Computed values

crystal, symmetry, system, functional, remark, result, expt.
β-tin elemental silicon, -, -, r2SCAN meta-GGA, -, bulk elastic modulus 110 GPa, Si (Fd-3m): bulk modulus = 99 GPa (experimental reference value)
Mg2Ni, No. 140, -, TPSS, doubtful, electronic density of states near the Fermi level (within about 0.2 eV) 0.342 states/eV per atom, -
rock salt tin antimonide, -, -1% [111] uniaxial strain, DFT (PBE), -, strain energy per atom 0.427 meV per atom, -
Cs3RbV2F12, P-4m2, -, PBE+U, -, magnetization M 0.11 μB/atom, -
Heusler TaCo2Sn, -, -, vdW-DF-C09, doubtful: the smearing may have much effect on the result, magnetization M 0.32 μB/atom, -
CaMgOS, No. 160, P = 7.5 GPa, DFT (PBEsol), -, a 3.429 Å; c-axis lattice parameter 16.93 Å; calculated density 3.248 g/cm³; mean NN distance 2.348 Å; shortest Mg–X distance (X in the first shell) 2.303 Å; largest Mg–ligand distance in the first coordination shell 2.443 Å, -
BaSnS2, No. 14, -, r2SCAN+rVV10, -, orientationally averaged effective hole mass (harmonic average) 0.493 m₀, -
BaFe2SnO6, No. 146, -, DFT (PBE), -, magnetization M 0.00 μB/atom, -